- tetragonal PbIF (P4/nmm): DD-r2SCANH with spin-orbit coupling energy by which the lowest direct gap exceeds the band gap with the DD-r2SCANH functional 0.00 eV
- tetragonal TiPt8 (I4/mmm), neutral titanium-site vacancy (V_{Ti}), titanium-rich environment: r2SCAN formation energy 4.88 eV
- GaP grown cation layer first on Si7Ge strained by +2.2%, with Ga–Si pairs incorporated: PBEsol abs(ε_barrier) 2.69 %
- rhombohedral Ca2Zr3S8 (R-3m): PBEsol E_f -1.76 eV/atom
- orthorhombic Ba2InSbSe5 (Cmc21): r2SCAN+rVV10 theoretical density 5.59 g/cm^3, formation energy ΔEcp relative to the most competing phases -11 meV atom⁻¹, cohesive energy (E_coh) 4.00 eV/atom; vs measured: Ba2InSbSe5 (orthorhombic): density = 5.65 g/cm³ (153 K, calculated from X-ray cell)
- rhombohedral ZrCl (R-3m): optB86b-vdW net magnetic moment μ 0.00 Bohr magnetons per atom
- SnS, doped with 10^20.4 cm⁻³ Tl, grown at 700 °C with anion share 1 and 10^−2.5 bar of hydrogen, annealed at 275 °C: HSE (33% exact exchange) defect energies in mass action (remark: hydrogen from H2 or its compound with the anion, whichever gives it the lower chemical potential) log₁₀(p/cm⁻³) 20.38, log₁₀ of the concentration of compensating charges in cm⁻³ 18.7, supersaturation expressed as a chemical potential difference 0.102 eV
- MgPd2In2Sn (R3m): r2SCAN theoretical density 7.57 g/cm^3, formation energy ΔEcp relative to the most competing phases 13 meV atom⁻¹, cohesive energy (E_coh) 3.50 eV/atom, total density of states (TDOS) at EF 0.34 per eV per atom
- HF with O=C(O)C(F)(F)C(F)(F)F at 225 °C and 1000 Pa: B3LYP-D3(BJ) saddle energies with OrbMol vibrations in Eyring rates (remark: the pressure is the additive's, beside 1,000 Pa of HF) additive-assisted fraction of the nitride etch rate 0.88, decimal logarithm of the selectivity in favour of nitride 4.12
- rhombohedral La2Ir3Ge (R-3m): r2SCAN net magnetic moment μ 0.00 Bohr magnetons per atom
- cubic SrPd3H (Pm-3m), (111) slab: r2SCAN+rVV10 E_surf 0.87 J m-2
- LaMgAlS4 (I222): r2SCAN mean atomic volume 22.9 Å³/atom